Computed values

harmonic transition-state theory on r2SCAN+rVV10//rev-vdW-DF2 gives the surface reaction SiICH₂CHCH₂* → SiCH₂CHCH₂* + I* on the Ni-terminated δ-Ni₂Si(100) surface (axes b < a < c) (remark: the same calculation in rev-vdW-DF2 missed its lab check on barriers) a log10 of the forward rate constant in s⁻¹ (200 °C) of 11.4, a log10 of the forward rate constant in s⁻¹ (300 °C) of 11.6, a log10 of the forward rate constant in s⁻¹ (400 °C) of 11.7 and a log10 of the backward rate constant in s⁻¹ (300 °C, per site at unit coverages) of 5.7.

DFT-PBEsol predicts that an ordered alloy with gallium at a site fraction x = 1/8 on the aluminum sublattice of AlN (P6₃mc) (WZ structure, P3m1 Al₇GaN₈ cell, charge state q = 0) has a mean lattice constant a (of the host's cell) of 3.122 Å and a mean lattice constant c (of the host's cell) of 5.016 Å.

HSE06 (partly with r2SCAN force constants) + T-matrix and Boltzmann transport gives H on O's site in wurtzite ZnO (P63mc) (charge +1, no free-carrier scattering, 1e20 defects/cm³, averaged over directions) (remark: the same calculation in r2SCAN missed its lab check on dopants that give free carriers; the defect's scattering is probably a little low; rough, as an atom is too loosely held to be harmonic) a reduction of the lattice thermal conductivity at 300 K of 47 % and an added thermal resistivity at 300 K of 16 m K/kW.

optB88-vdW//rev-vdW-DF2 gives Ru(C6H6)(chd) adsorbed on Ru(0001) precovered with 3.8 NH per nm² (1.59 nm² cell, chd: 1,3-cyclohexadiene) (remark: the same calculation in rev-vdW-DF2 missed its lab check on clean surfaces) an adsorption energy (negative if bound) of -1.05 eV and a change in adsorption energy from the clean surface (positive if weaker) of 0.60 eV.

rev-vdW-DF2//r2SCAN+rVV10 gives ClF₃ on (2×1) Si₀.₅Ge₀.₅(100) with the dimer dangling bonds saturated by hydrogen, one H per dimer atom (coverage 0.82 per nm², reacted: split into Cl (on Si) and 3 × F (on Si), 3 Cl-F bonds opened) (remark: not checked against measurements; one random arrangement of the alloy; other products may be lower) a reactive adsorption energy from the gas (negative if exothermic) of -9.27 eV.

r2SCAN+rVV10 gives polar orthorhombic HfO₂ with Si substituting for 6.25% of the cations (-2% biaxial strain relative to the polar phase's (111) plane, lowest-energy orientation for this phase, one Hf₃₀Si₂O₆₄ SQS cell) an effective coordination number of Si of 5.3, a mean bond length of Si of 1.789 Å, an effective coordination number of Hf of 6.4, a mean bond length of Hf of 2.104 Å, an effective coordination number of O of 3.1 and a mean bond length of O of 2.069 Å.

BEEF-vdW on rescaled rev-vdW-DF2 geometries gives one platinum atom incorporated in gamma-phase TiAl at the aluminum lattice site 5.5 Å below the (110) surface terminated by aluminum (Miller indices refer to the four-atom cell) (remark: the same calculation in rev-vdW-DF2 missed its lab check on pure metals) a substitution energy (Pt taken from solid Pt, Al returned to solid Al) of -1.04 eV.

LAK on r2SCAN+rVV10 geometries gives 2H-WS₂ (P63/mmc) containing 2.3×10²¹ cm⁻³ substitutional Ta_W defects (12.5% of W sites) (bulk layered compound, periodic impurities in the neutral charge state, lattice vectors from r2SCAN+rVV10 before doping, SOC off) (remark: not checked against measurements) a Fermi level below the valence band edge (undoped host with as many holes in jellium) of 0.765 eV.

scalar-relativistic PBE0 gives an isolated neutral B–Ne atom pair (head-on impact, CM-frame energies, lowest electronic state obtained) (remark: not checked against measurements) a distance of closest approach (at 1 eV) of 1.715 Å, a distance of closest approach (at 3 eV) of 1.328 Å, a distance of closest approach (at 10 eV) of 1.003 Å, a distance of closest approach (at 30 eV) of 0.786 Å, a distance of closest approach (at 100 eV) of 0.577 Å and a distance of closest approach (at 300 eV) of 0.4003 Å.

rev-vdW-DF2 predicts that an adlayer of atomic F on Al/Rh-terminated RhAl(110) (1.01 nm² cell) (remark: the surface itself rearranges; at best metastable in rev-vdW-DF2; may be far too high, as forms that rebuild the surface were set aside) has a work function (13.8 per nm²) of 7.12 eV, a mean Bader charge per adsorbate (13.8 per nm²) of -0.86 e, a work function (15.8 per nm²) of 7.28 eV and a mean Bader charge per adsorbate (15.8 per nm²) of -0.85 e.

ωB97M-V/SMD//B3LYP-D4 gives acidic Si-O hydrolysis of Si(OH)₃-OSn(OH)₃ (Sn silicate cluster) with H₃O⁺(aq) (3 additional explicit H₂O, etchant at 1 mol L⁻¹, associative reaction path) (remark: this method missed its lab check; includes the metal's uptake of water; the metal may hold too few waters; forms with a further bridge, which can be much lower, were left out) an electronic energy of the product complex relative to the separated reactants of -109.1 kJ/mol.

r2SCAN+rVV10 gives a superlattice built from repeated rutile TiO₂/ZrO₂ (110) bilayers (repeated bilayers of 3 and 1 cation planes, free of stress, Pm symmetry, axes follow the ideal rutile cell, labeled so that a ≤ b) (remark: not checked against measurements; the rutile cell can't hold a distortion that may lower it; functionals give different space groups; the cell is polar, so this may be a frozen ferroelectric's response; undoped rutile TiO2 comes out much too soft) an ionic polarization from formal charges of 7.7 μC/cm².

r2SCAN+rVV10 predicts that GaN, layered hexagonal, buckling suppressed by constraint, cation-site dopants Sr (8.33%) and Sn (8.33%) (no applied stress, one SQS realization with cell contents Ga₄₀Sr₄Sn₄N₄₈) (remark: not checked against measurements) has an energy relative to the wurtzite phase of 423.2 meV per formula unit.

RPBE + Boltzmann transport with electron-phonon scattering gives CsCl-type AgLa (remark: the same calculation in r2SCAN missed its lab check; the lattice has imaginary phonons at 295 K in one or more functionals; the phonons aren't converged) a phonon-limited resistivity at 295 K of 30.7 μΩ cm and an electron mean free path at 295 K, as ρλ over the phonon-limited resistivity of 3.97 nm.

ωB97M-V//r2SCAN+rVV10 with a CCSD(T) cluster correction predicts that the reaction O-SiMe3* + N2O → O-SiMe2(OMe)* + N2 (oxidant's insertion; following O-H* + SiMe3(NMe2) → O-SiMe3* + HNMe2; the grafted Si is bonded to one O of the surface) on α-cristobalite SiO₂(101) with 4.9 single Si-OH groups per nm² (A = 1.63 nm² per surface cell) (remark: not checked against measurements) has an activation barrier (from the adsorbed state) of 2.77 eV, a transition-state energy (relative to the separated reactants) of 2.44 eV, a reverse barrier (from the adsorbed products) of 6.23 eV and an overall barrier (largest rise from any state to a later one, desorption included) of 2.77 eV.

ωB97M-V/SMD//B3LYP-D4 with no outer waters gives aqueous H2S (singlet; ligand, in any protonation state: sulfide) a HOMO energy of -9.751 eV, a LUMO energy (may be a diffuse state) of 1.226 eV, a continuum solvation energy of -5.7 kJ/mol and a dipole moment of 1.34 D.